Computed values

hexagonal Ru2B3 (space group P63/mmc) was studied in r²SCAN+rVV10, where its near-Fermi-level density of states (DOS, window half-width ≈ 0.4 eV) equals 0.192 states/eV per atom.
The point defect Nb_Sn (site 1 of 2) in monoclinic SnSi3C2Ge2 (space group Pm) (1 in 4) was studied in PBEsol, where its near-Fermi-level density of states (DOS, window half-width ≈ 0.4 eV) equals 0.222 states/eV per atom.
Within PBEsol, Y4Ni2Ru2Ga (space group Cm) is found to have a near-Fermi-level density of states (DOS, window half-width ≈ 0.4 eV) of 0.745 states/eV per atom and a formation energy referenced to the C2/m phases of Y4Ni4Ga and Y4Ru4Ga of -23.41 meV/atom.
The point defect In_Sc in tetragonal ScZr4N4 (space group I4/m) (1 in 4) was studied in MS-B86bl, where its near-Fermi-level density of states (DOS, window half-width ≈ 0.4 eV) equals 0.382 states/eV per atom.
A neutral Bi vacancy (next to 8 Bi and 4 Ca) in Ca2InBi5 (space group I4/mmm) (32-atom cell) was studied in TM, where its near-Fermi-level density of states (DOS, window half-width ≈ 0.4 eV) equals 0.508 states/eV per atom.
monoclinic TiSnS4 (space group C2/m) was studied in LDA, where its near-Fermi-level density of states (DOS, window half-width ≈ 0.4 eV) equals 0.259 states/eV per atom.
Within PBEsol, the point defect Zr_Ta (11-fold site) in triclinic Ta5Cu4Ge4 (space group P-1) (1 in 10) is found to have a near-Fermi-level density of states (DOS, window half-width ≈ 0.4 eV) of 0.314 states/eV per atom.
Within PBEsol, tetragonal Co8Pt (space group I4/mmm) is found to have a near-Fermi-level density of states (DOS, window half-width ≈ 0.4 eV) of 1.112 states/eV per atom, a spin polarization near EF of -57.23 % and a maximum local spin moment of 1.711 Bohr magnetons.